Task: estimate the DFT-r2SCAN result for Y₂CuSn₃ (Fmmm).
Answer: average Y Bader charge 1.60 e, average Cu Bader charge -0.54 e and average Sn Bader charge -0.89 e

Task: estimate the r2SCAN+rVV10 result for Fr₂AgAlI₆ (Fm3̄m).
Answer: energy offset between the first and second valence bands 0.00 eV

Task: estimate the DFT-r2SCAN result for Mg₆CuAg₅ (Cmmm).
Answer: free-carrier plasma frequency 7.89 eV, root-mean-square Fermi velocity 12.5 ×10⁵ m/s, resistivity–mean free path product (ρλ) 10.2 ×10⁻¹⁶ Ω m², lowest Drude plasma frequency 7.64 eV, largest principal plasma frequency 8.05 eV and product of bulk resistivity and mean free path (ρ0λ) along the optimal axis 9.83 ×10⁻¹⁶ Ω m²

Q: What does DFT-r2SCAN give for NbPt₂ (I4/mmm)?
A: The D(EF) with spin-orbit interaction is 0.48 per eV per atom and the cohesive energy with SOC is 6.27 eV/atom.